Computed values

At the r2SCAN with HSE06 band edges level, a Pb_Bi center in Bi2Si2O7 [C2/m] shows a (+/0) donor level above the valence band of 0.84 eV, a (+/0) donor level below the conduction band of 2.64 eV, a (0/-) acceptor level above the valence band of 0.95 eV and a (0/-) acceptor level below the conduction band of 2.53 eV.
According to r2SCAN+rVV10, C8H6Br2Cl2CuN4(100) [P2_1/c] (outermost layer Br, subsurface Cl, from the bulk band edges) has an ionization potential (IP) of 6.4 eV.
According to r2SCAN with HSE06 band edges, a Cl_O center in YScO4 [Cm] (site 2a at 0.78 0 0.66) has a (+/-) transition level above the valence band of 2.27 eV and a (+/-) transition level below the conduction band of 3.18 eV.
At the r2SCAN meta-GGA level, D022 Al3Ta(101) (outermost layer half a plane of Al, subsurface Al and Ta) shows a mean tensile surface stress (τ11 + τ22)/2 of 2.0 N/m.
According to HSE06 hybrid DFT, a Ni_Al center in Al2Ca3P4 [C2/c] has a (+/0) donor level above the valence band of 0.05 eV, a (+/0) donor level below the conduction band of 1.87 eV, a (0/-) acceptor level above the valence band of 0.20 eV, a (0/-) acceptor level below the conduction band of 1.73 eV, a (-/2-) double acceptor level above the valence band of 1.20 eV and a (-/2-) double acceptor level below the conduction band of 0.73 eV.
At the r2SCAN with HSE06 band edges level, a Si_Al center in ordered Ga0.2Al0.8P [Imm2] (site 4d at 0 0.4 0, in the growth that favours it most) shows a formation energy E_f of the defect with charge +1 for a Fermi level at the top of the valence band of -1.24 eV and a formation energy E_f of the defect with charge 0 for a Fermi level at the top of the valence band of 0.99 eV.
According to r2SCAN with HSE06 band edges, a N_Al center in AlN [P4_2/mnm] has a (2+/+) double donor level above the valence band of 1.03 eV, a (2+/+) double donor level below the conduction band of 4.17 eV, a (+/0) donor level above the valence band of 2.33 eV, a (+/0) donor level below the conduction band of 2.87 eV, a (0/-) acceptor level above the valence band of 2.54 eV and a (0/-) acceptor level below the conduction band of 2.67 eV.
At the r2SCAN meta-GGA level, IrCu2O5(20-1) [C2/c] (outermost layer 2 O, subsurface O and Cu) shows a work function of 6.9 eV.
According to HSE06 hybrid DFT, interstitial W in Ba2WO3F4 [Cc] (remark: further charges may be stable) has a (3+/+) transition level above the valence band of 3.98 eV, a (3+/+) transition level below the conduction band of 1.32 eV, a (+/0) donor level above the valence band of 4.78 eV and a (+/0) donor level below the conduction band of 0.51 eV.
According to r2SCAN+rVV10 with HSE06 band edges, an O_N center in C28H16Cu2FeN12 [P-1] (site 2i at 0.2 0.79 0.02) has an unpaired electron count at charge +1 of 0.00 and an unpaired electron count at charge 0 of 1.
According to r2SCAN with HSE06 band edges, N on O's site in SmOF [R-3m] (in the growth that favours it most) (remark: further charges may be stable) has a midgap formation energy of 1.29 eV.
According to r2SCAN meta-GGA, Rb2Mo3O12Se(0001) [P6_3] (outermost layer Rb, subsurface 3 O, from the bulk band edges) has an electron affinity χ of 3.6 eV.
According to r2SCAN+rVV10 with HSE06 band edges, Ge on P's site in Sr2AlGeP [P21/m] has an emission linewidth at 300 K for hole capture by the -1 charge state of 0.23 eV.
At the r2SCAN with HSE06 band edges level, a W_Sr center in scheelite WSrO4 [I4_1/a] shows an unpaired electron count at charge -2 of 0.00.
According to HSE06 hybrid DFT, Mg on Ti's site next to Mg on Ti's site in rutile TiO2 [P42/mnm] (remark: sensitive to the host's soft mode; the host may rearrange around Mg_Ti–Mg_Ti(0)) has a total magnetization for charge state q = 0 of 0 μ_B.
At the r2SCAN with HSE06 band edges level, an As_Se center in PtGeSe [Pca2_1] (in the growth that favours it most) shows a midgap formation energy of 0.39 eV.